DFT results

Formula, Symmetry, Theory, Electron band mass [m_e]
KRb3Cs2Br6, "Cmmm, orthorhombic", PBE, 0.33
Al3GaSb2As2, "Pm, monoclinic", WC, 0.07